CrB-type scandium monosilicide (space group Cmcm); r2SCAN meta-GGA; volume per atom: 18 Å³/atom
Ru$_{6}$Hf$_{2}$C (space group Fm$\bar{3}$m); DFT (PBEsol) (remark: without LO-TO splitting); highest phonon wavenumber at q = 0 (without LO–TO splitting): 584 1/cm
Hg$_{4}$Se$_{3}$Te (space group Cm); DFT-LDA; volume per atom: 29 Å³/atom
FePtNi (space group I4mm), +0.8% biaxial strain in the (110) plane; PET-OMat-S (machine-learned potential) (remark: without LO-TO splitting); highest phonon wavenumber at q = 0 (without LO–TO splitting): 257 1/cm
Li$_{6}$SbO$_{5}$I (space group F$\bar{4}$3m), using the Li$_{6}$PO$_{5}$I cell parameters; r2SCAN+D3(BJ)-ATM; lowest zone-center optical phonon frequency (negative if imaginary): 89.12 1/cm; average electronic part of the relative permittivity: 3.489; orientationally averaged refractive index in the long-wavelength limit: 1.868; Δn (n$_{e}$ − n$_{o}$): 0.000
CrB-type NbB (space group Cmcm), +1.5% biaxial strain in the (010) plane; PET-OMat-S (machine-learned potential) (remark: without LO-TO splitting); highest phonon wavenumber at q = 0 (without LO–TO splitting): 561 1/cm
NiCuO$_{2}$ (space group C2/m), under biaxial strain of +0.5% in the (001) plane; N12; near-Fermi-level density of states (DOS, window half-width ≈ 0.2 eV): 0.316 states/eV per atom; mean carrier speed at the Fermi energy: 2.428 10⁵ m/s; spin polarization near the Fermi level: 89.94 %; max. atomic spin moment m$_{s}$: 1.055 μB; energy relative to the unstrained structure: 0.244 meV per atom; average in-plane normal stress (+ tensile, − compressive): 1.177 GPa
AlFeCr$_{2}$ (space group Pmmm), under biaxial strain of -2.4% in the (001) plane; r2SCAN meta-GGA; volume per atom: 12 Å³/atom
rhombohedral ordered CdS0.25Se0.25Te0.5 (space group #166), at 1.5 GPa; rev-vdW-DF2; near-Fermi-level density of states (DOS, window half-width ≈ 0.2 eV): 0.308 states/eV per atom
Sr2PdPtPb6 (space group Amm2); HSE06 hybrid DFT; near-Fermi-level density of states (DOS, window half-width ≈ 0.2 eV): 0.333 states/eV per atom
antiperovskite Sc3InN (space group Pm-3m), -2.4% uniaxial strain along [110]; HSE06 hybrid DFT (remark: without LO-TO splitting); highest phonon wavenumber at q = 0 (without LO–TO splitting): 505 1/cm
Al$_{4}$RhSrSi$_{2}$ (space group P4/mmm); LAK (remark: doubtful: it includes the strain energy of another functional's geometry); ΔE$_{f}$: -0.5 eV/atom